[r2SCAN+SOC] LaAg2Zn2 (I4/mmm): formation energy = -0.26 eV per atom
[OFR2] orthorhombic MoSiV₂ (Ama2), (1 1 0) facet, 9.6-Å-thick slab: density of states within about 0.2 eV of the Fermi level = 0.933 states/eV per atom